DFT results

## substrate-free Hf0.5Zr0.5O2 film 6 cation layers thick, cut parallel to the (100) plane of the antipolar Pbca crystal, indexed on a 10.0 × 5.2 × 5.1 Å cell, Hf and Zr in alternate planes, with 2 NH3 taken up on each face per 27 Å² cell
HSE06 on r²SCAN+rVV10 geometries results
remark: not checked against measurements; the bare film is only metastable; sensitive to the arrangement of H
ionization energy shift with respect to the bare film (referenced to the bulk band edge, average of both faces): -3.29 eV

## a free-standing (001) film of 3 cation layers cut from polar orthorhombic (Pca21) ZrO2, polar axis c, with 2 H2O taken up on each face and 1 × (H⁺ taken off on the positive face and H⁺ added on the negative face) per 27 Å² cell
one-shot HSE06 on r²SCAN+rVV10 orbitals and geometries results
remark: not checked against measurements; the bare film is only metastable; sensitive to the arrangement of H
ionization energy shift with respect to the bare film (referenced to the bulk band edge, average of both faces): -1.43 eV